First-principles data

When YInCO (space group R-3m) is calculated with SevenNet-0 (machine-learned potential), the bulk modulus is 118 GPa.
We ran HSE06 on CaIn2BaCl6 (space group R3) (on the lattice of CaIn2PbCl6) and found that its mean distance to the nearest neighbour is 2.837 Å and its mean distance from the Ba site to its 6 nearest neighbours is 3.016 Å.